Calculated properties

Crystal & Case & Functional & Shortest N–Ti bond [Å] & N-Ti bond length (max) [Å] & Substrate–adsorbate bond distance d(N–Mo) [Å] \\
\hline
clean TiN(100) & surface N atom (bonded to 5 Ti, and to Mo of the adsorbate; level with the adsorbate-free surface's top heavy atom) beside intact adsorbed MoF6, coverage = 0.86/nm2 & r2SCAN+rVV10 & 2.03 & 2.22 & 2.11 \\